ordered PbSe₀.₆₂₅S₀.₁₂₅Te₀.₂₅ in F222, orthorhombic was studied in r²SCAN (remark: doubtful), where its electron effective mass m* equals 0.16 mₑ. Be4SiC3N8 in C2 was studied in SG4, where its electron effective mass m* equals 0.40 mₑ. Within HSE06+D3(BJ), a freestanding sheet of ordered MoS₀.₆Se₁.₄ in Cm, monoclinic (1L) is found to have an electron effective mass m* of 0.43 mₑ. Bi₂S₂Te in R3̄m, rhombohedral was studied in PBEsol+D3(BJ), where its electron effective mass m* equals 0.18 mₑ. Within mBEEF, ordered Ga₀.₆Al₀.₄P₀.₈Sb₀.₁As₀.₁ in Pm, monoclinic is found to have an electron effective mass m* of 0.17 mₑ. Mg2Zn4Se4STe in Cm was studied in GGA-PBEsol, where its electron effective mass m* equals 0.13 mₑ. chalcopyrite BeGeAs₂ was studied in HSE, where its electron effective mass m* equals 0.31 mₑ. BiCaSbO₄ in Cm, monoclinic was studied in GGA-PBEsol, where its electron effective mass m* equals 0.59 mₑ. ordered In₀.₂Ga₀.₈As₀.₈Sb₀.₂ in Imm2, orthorhombic was studied in r²SCAN, where its electron effective mass m* equals 0.03 mₑ. A freestanding sheet of 1T-SnS₂ (5-layer stack) was studied in PBEsol+D3(BJ), where its electron effective mass m* equals 0.38 mₑ. Within r²SCAN, ordered Al₁.₅In₀.₅O₃ in C2/m, monoclinic is found to have an electron effective mass m* of 0.39 mₑ. VMgO₃ in Cmcm, orthorhombic was studied in HSE12s, where its electron effective mass m* equals 2.05 mₑ.